DFT results

## Hg₃CdSTe₃ (Pmm2, No. 25), under uniaxial strain of +2.25% in the [100] direction, other dimensions fixed
Stillinger-Weber (force field) results
remark: without LO-TO splitting
highest Γ-point phonon frequency: 319 cm-1

## CsCl-type ruthenium monosilicide, in the RuAl lattice
PW91 results
remark: without LO-TO splitting
highest Γ-point phonon frequency: 154 cm-1

## copper indium aluminum oxide (Cu₂InAlO₄) (P3̄m1, No. 164)
WC results
remark: without LO-TO splitting
highest Γ-point phonon frequency: 749 cm-1

## sodium potassium bismuth fluoride (Na₂KBiF₆) (Fm3̄m, No. 225)
PET-MAD-S 1.6 (machine-learned potential) results
remark: without LO-TO splitting
highest Γ-point phonon frequency: 494 cm-1